First-principles data

Ir(111), with a quarter layer of O in fcc hollows (2×2), surface Ir atom (bonded to 9 Ir, and to C of the adsorbate; 1.2 Å below the adsorbate-free surface's top heavy atom; one of 2 alike) beside reacted Mo(CO)6 (split into C5MoO5 (on Ir and O) and CO (on Ir)), coverage 0.98 per nm² / r2SCAN ΔSCF on r2SCAN+rVV10 geometries (remark: its lab check passed, but had no case like this; other products may be lower) / Ir 4f7/2 binding energy (referenced to the Fermi level, calibrated to one measured line) 60.39 eV / ΔBE(Ir 4f7/2) vs. the substrate peak -0.42 eV / initial-state contribution to the substrate-referenced iridium 4f7/2 binding-energy shift -0.52 eV / final-state (screening) contribution to the Ir 4f7/2 binding energy shift from the substrate line 0.10 eV